r2SCAN+rVV10 gives a surface Mo atom (bonded to H and 10 Mo; level with the adsorbate-free surface's top heavy atom; one of 3 alike) beside reacted trisilylamine (split into H7NSi3 (on Mo) and 2 × H (on Mo)) on bare Mo(110) surface (adsorption density 0.89 nm⁻²) (remark: other products may be lower) a length of the Mo–H bond of 2.01 Å, a shortest Mo–Mo bond of 2.64 Å and a max. Mo-Mo bond distance of 3.15 Å.